DFT results

rutile GeO2 [P42/mnm], N on O's site next to a vacancy of O, charge 0, spin 1/2, about C2v symmetry, nucleus: Ge with 1 N at 1.88 Å and 5 O at 1.90 to 1.98 Å, 6.25 Å from the atom with the most spin | DD-PBE0 on HSE06 geometries (remark: this charge is never the stable one) | ⁷³Ge quadrupolar coupling constant: -15.5 MHz | spin-up minus spin-down electron count in the atom's Voronoi cell: 0.025 electrons
C [Fd-3m], Ge on C's site next to a vacancy of C, charge +1, spin 1/2, about C2h symmetry, nucleus: Ge with 6 C at 2.02 to 2.04 Å, part of the defect, 2.02 Å from the atom with the most spin | r²SCAN on HSE06 geometries (remark: the sign means little, as η is near 1) | ⁷³Ge quadrupolar coupling constant: 16.0 MHz
wurtzite AlN [P63mc], Ca on Al's site next to Ge on Al's site, charge -1, spin 1/2, about C1 symmetry, nucleus: Ge with 4 N at 1.88 to 2.01 Å, part of the defect and with the most spin | r²SCAN on HSE06 geometries (remark: this charge is never the stable one) | ⁷³Ge quadrupolar coupling constant: 46.6 MHz | spin-up minus spin-down electron count in the atom's Voronoi cell: 0.281 electrons
bixbyite In2O3, complex of Zn replacing In and Ge replacing In, charge +1, spin 1/2, on the In site with 6 O at a mean 2.18 Å and the In site with 6 O at a mean 2.19 Å, about C1 symmetry, nucleus: Ge with 6 O at 1.89 to 1.98 Å, part of the defect, 5.23 Å from the atom with the most spin | PBEsol on HSE06 geometries (remark: a lower, rearranged state exists; the sign means little, as η is near 1) | ⁷³Ge quadrupolar coupling constant: -11.7 MHz
cubic Y2O3 [Ia-3], complex of an O vacancy and Ge replacing Y, charge -2, spin 1/2, on the Y site with 6 O at a mean 2.28 Å, about C1 symmetry, nucleus: Ge with 1 O at 1.93 Å and 1 Y at 2.94 Å, part of the defect and with the most spin | HSE06 | ⁷³Ge quadrupolar coupling constant: 105 MHz | quadrupolar asymmetry parameter η_Q: 0.60 | spin-up minus spin-down electron count in the atom's Voronoi cell: 0.623 electrons | site-projected net spin of s character (PAW sphere): 0.036 electrons | net p-electron spin within the atom's projector augmented-wave sphere: 0.290 electrons
monoclinic ZrO2 [P21/c], complex of Ge replacing Zr and Cl replacing O, charge 0, spin 1/2, on the O site with 3 Zr at a mean 2.09 Å, about C1 symmetry, nucleus: Ge with 4 O at 1.82 to 2.16 Å and 1 Cl at 2.43 Å, part of the defect and with the most spin | DD-PBE0 on HSE06 geometries (remark: this charge is never the stable one; the sign means little, as η is near 1) | ⁷³Ge quadrupolar coupling constant: -30.8 MHz
hexagonal La2O3, Ge replacing La, charge -2, spin 1/2, about C1 symmetry, nucleus: Ge with 2 O at 1.94 to 1.98 Å and 1 La at 3.25 Å, part of the defect and with the most spin | HSE06 (remark: this charge is never the stable one; the sign means little, as η is near 1) | ⁷³Ge quadrupolar coupling constant: 47.4 MHz | quadrupolar asymmetry parameter η_Q: 0.99
alpha-Al2O3, complex of Zr replacing Al and Ge replacing Al, charge +1, spin 1/2, about C3 symmetry, nucleus: Ge with 3 O at 1.82 Å, part of the defect and with the most spin | r²SCAN on HSE06 geometries (remark: this charge is never the stable one) | ⁷³Ge quadrupolar coupling constant: 19.7 MHz | spin-up minus spin-down electron count in the atom's Voronoi cell: 0.373 electrons
β-Si3N4 [P63/m], complex of Mg replacing Si and Ge replacing Si, charge -1, spin 1/2, about Cs symmetry, nucleus: Ge with 4 N at 1.81 to 1.82 Å, part of the defect, 1.82 Å from the atom with the most spin | HSE06 | ⁷³Ge quadrupolar coupling constant: -11.7 MHz | quadrupolar asymmetry parameter η_Q: 0.35 | spin-up minus spin-down electron count in the atom's Voronoi cell: -0.002 electrons | site-projected net spin of s character (PAW sphere): -0.005 electrons | net p-electron spin within the atom's projector augmented-wave sphere: -0.011 electrons | d-projected spin magnetization within the atom's PAW sphere: 0.008 electrons